DFT results

OH-terminated α-cristobalite SiO<sub>2</sub>(101) bearing 4.9 single Si–OH groups per square nanometer, surface O atom (bonded to Si, and to Cu of the adsorbate; 0.4 Å below the adsorbate-free surface's top heavy atom) beside the adsorbed product of the step O-Cu(hfac)* + HCOOH → O-Cu(O2CH)* + Hhfac (earlier: Cu(hfac)2 binds at O-H and loses hfac as Hhfac), at a coverage of 0.61/nm² / r²SCAN ΔSCF on r²SCAN+rVV10 geometries (remark: its lab check passed, but had no case like this; the product may have lower forms) / O 1s core-level binding energy (CLBE, from the surface's pre-adsorption vacuum level, aligned to one measured peak): 536.24 eV / XPS chemical shift of O 1s from the substrate component: -1.74 eV / O 1s initial-state shift vs. the substrate line: -1.08 eV / O 1s core-level shift from the substrate line (final-state part only): -0.66 eV
bare monoclinic HfO2(-111), surface O atom (bonded to 3 Hf, and to Mg of the adsorbate; 0.6 Å below the adsorbate-free surface's top heavy atom; one of 2 alike) beside intact adsorbed MgCp2, coverage 0.76 per nm² / HSE06 ΔSCF on r²SCAN+rVV10 geometries (remark: its lab check passed, but had no case like this; partly dissociated, with a bond stretched by over 18%) / O 1s core-level binding energy (CLBE, from the surface's pre-adsorption vacuum level, aligned to one measured peak): 535.11 eV / XPS chemical shift of O 1s from the substrate component: -0.37 eV